Simulation summary

formula	space group	case	functional	remark	electron affinity [eV]
γ-palladous chloride	-	freestanding sheet, 2L	mTASK	-	5.42
dichlorodioxomolybdenum(VI)	Cc	freestanding sheet, 2L	HSE06	-	5.71
Al<sub>4</sub>GaAsSb<sub>4</sub>	R3m	(11-20) slab, t<sub>film</sub> = 6.4 Å	r2SCAN+D3(BJ)	-	4.84
PtNa<sub>2</sub>S<sub>2</sub>	Immm	(010) slab, t<sub>film</sub> = 13.2 Å	r2SCAN	-	4.15
Cd<sub>3</sub>MgSTe<sub>3</sub>	R3m	(11-20) slab, t<sub>film</sub> = 4.5 Å	LDA	-	3.44
Sn<sub>2</sub>Pb<sub>3</sub>STe<sub>4</sub>	R3m	(11-20) slab, t<sub>film</sub> = 4.4 Å	vdW-DF2	-	3.96
Lu2Te3	R-3	(11-20) surface, 14.6 Å film	HISS	-	4.34
YLiS<sub>2</sub>	I4<sub>1</sub>/amd	(001) slab, t<sub>film</sub> = 11.0 Å	HSE06	-	2.73
silver tetrachloroaurate	-	neutral chlorine vacancy defect (2-fold site) in a sheet, 36-atom simulation cell	r2SCAN+D3(BJ)-ATM	doubtful	6.17
Sn<sub>2</sub>CaS<sub>5</sub>	Pmmn	freestanding sheet, 3L	rVV10	-	5.40
Pb<sub>2</sub>SeTe	R3m	(11-20) slab, t<sub>film</sub> = 4.3 Å	PBEsol	-	3.73
LaBaNO	Pca2<sub>1</sub>	(100) slab, t<sub>film</sub> = 11.1 Å	r2SCAN	-	1.00